| crystal | symmetry | system | theory | remark | isotropic ¹⁸³W hyperfine coupling a [MHz] |
|---|---|---|---|---|---|
| baddeleyite-type HfO<sub>2</sub> | - | defect pair of a hydrogen interstitial and a tungsten-on-hafnium substitution, charge +1, spin 1, about C1 symmetry, nucleus: W with 7 O at 2.01 to 2.19 Å, part of the defect and with the most spin | DD-PBE0 on HSE06 geometries | transition-metal guests' couplings missed their lab check; much of the isotropic part may be the PAW potential's error; the PAW potential made test molecules' isotropic parts too large; the orbital term is left out, and may be large; the isotropic part lacks core polarization | -198 |
| hafnium zirconium oxide (HfZrO<sub>4</sub>) | Pc | defect pair of a tungsten-on-hafnium substitution and an aluminum-on-zirconium substitution, polar orthorhombic phase, Hf and Zr in alternate (001) planes, charge -1, spin 1, about C1 symmetry, nucleus: W with 7 O at 2.02 to 2.27 Å, part of the defect and with the most spin | HSE06 | transition-metal guests' couplings missed their lab check; much of the isotropic part may be the PAW potential's error; the PAW potential made test molecules' isotropic parts too large; the orbital term is left out, and may be large; the isotropic part lacks core polarization; in a test radical the isotropic part was over 25% off the all-electron value | -183 |